[r²SCAN] Ti₄C₃N (Pm3̄m): imaginary part of the interband dielectric function at 3 eV = 17, imaginary part of the interband dielectric function at 5 eV = 11
[r²SCAN] MnBa₂N₃ (Cmce): principal EFG component V_zz at the Mn site = 1.05 ×10²¹ V/m², Mn-site field-gradient asymmetry parameter = 0.86, magnitude of the Mn quadrupole coupling constant = 8.40 MHz, maximum manganese nuclear quadrupole resonance (NQR) frequency = 2.27 MHz
[r²SCAN+rVV10] sodium tricyanomelaminate trihydrate (P6̄2c): number of 2p electrons per carbon atom in filled states = 2.0, occupied C 2p band center relative to the valence band maximum = -5.27 eV, number of 2p electrons per oxygen atom in filled states = 5.1, occupied O 2p band center relative to the valence band maximum = -3.99 eV, number of 2p electrons per nitrogen atom in filled states = 3.8, occupied N 2p band center relative to the valence band maximum = -3.24 eV
[r²SCAN] TaInF₆ (P1): magnitude of the Ta quadrupole coupling constant = 342 MHz, maximum tantalum nuclear quadrupole resonance (NQR) frequency = 73.1 MHz